Calculated properties

Within r2SCAN on HSE06 geometries, a C-for-N substitution neighboring a N vacancy defect in c-BN (charge +1, spin 1/2, about Cs symmetry, nucleus: B with 4 N at 1.55 to 1.60 Å, 2.41 Å from the atom with the most spin, mean of 2 alike) is found to have a quadrupole coupling eQVzz/h of ¹¹B of 0.64 MHz and a net spin on the atom (in its Voronoi cell) of 0.007 electrons.